Q: What does r2SCAN+rVV10 give for a neutral Bi atom on Ge's site in Ge(001)-(2×1):Cl (1.28 nm² slab cell) (remark: this method missed its lab check)?
A: The ΔE_seg(9→1), site Cl lost to the gas phase as ½ Cl2, negative = favourable is -0.38 eV.